Formula & Space group & Case & Method & Remark & Result \\
\hline
SrBe$_2$P$_2$ & I4/mmm & - & DFT (LDA) & doubtful & mean electronic relative permittivity 11.86; long-wavelength refractive index (mean over directions) 3.444 \\
TaNbGa & Fmm2 & - & DFT-r2SCAN & - & volume 17.1 Å³ per atom \\
FeGa$_3$ & P4$_2$/mnm & copper-for-iron substitution (Cu$_{Fe}$), 1-in-8 replacement & DFT-r2SCAN & doubtful & net spin moment of the cell 3 μB; largest spin moment on one atom 0.944 μB \\
AuCu5Sn6 & P-31m & (11-20) surface, 10.8 Å film & DFT-HSE06 & - & density of states within about 0.2 eV of the Fermi level 0.331 states/eV per atom \\
ZrNH & F$\bar{4}$3m & - & DFT-HSE06 & - & computed smallest direct gap 2.906 eV \\
Co$_7$Pd$_2$Ni & P3m1 & - & optPBE-vdW & - & density of states within about 0.4 eV of the Fermi level 1.049 states/eV per atom; spin polarisation near the Fermi level -65.66 %; largest spin moment on one atom 1.787 μB \\
BaMgGe & P213 & (110) surface, 15.3 Å film & DFT-PBEsol & - & electron affinity 2.36 eV \\
K$_4$ZnSb$_2$ & R$\bar{3}$m & gallium-for-zinc substitution (Ga$_{Zn}$), 1-in-4 replacement & r2SCAN0 & - & net spin moment of the cell 1 μB; largest spin moment on one atom 0.044 μB \\